Simulation summary

formula, space group, functional, result
Ba-Pt-Au compound Ba4Pt2Au5, P2/m, DFT (r2SCAN), Ba 5d projected DOS at the Fermi level (states/eV per Ba atom) 0.26; Pt 5d projected DOS at the Fermi level (states/eV per Pt atom) 0.21; Au 5d projected DOS at the Fermi level (states/eV per Au atom) 0.043
Mg-Au-Ga compound Mg8Au2Ga, Immm, DFT (r2SCAN), Au 5d projected DOS at the Fermi level (states/eV per Au atom) 0.027; Ga 4s projected DOS at the Fermi level (states/eV per Ga atom) 0.045; Ga 4p projected DOS at the Fermi level (states/eV per Ga atom) 0.56
Sr-Pt-Zn compound SrPtZn, Pnma, DFT (r2SCAN), Sr 4d projected DOS at the Fermi level (states/eV per Sr atom) 0.32; Pt 5d projected DOS at the Fermi level (states/eV per Pt atom) 0.13; Zn 3d projected DOS at the Fermi level (states/eV per Zn atom) 0.005
La-Rh-Bi compound LaRhBi2, I4/mmm, r2SCAN+rVV10, La 5d projected DOS at the Fermi level (states/eV per La atom) 0.60; La 4f projected DOS at the Fermi level (states/eV per La atom) 0.11; Rh 4d projected DOS at the Fermi level (states/eV per Rh atom) 0.82; Bi 6s projected DOS at the Fermi level (states/eV per Bi atom) 0.027; Bi 6p projected DOS at the Fermi level (states/eV per Bi atom) 0.45